Simulation summary

With RPBE+D3(BJ), we obtain for CsKClI (space group P4/mmm) (remark: doubtful: it includes the strain energy of another functional's geometry) an energy relative to the composition-weighted average of K2ClI and Cs2ClI in their P4/mmm forms of 78.29 meV atom⁻¹.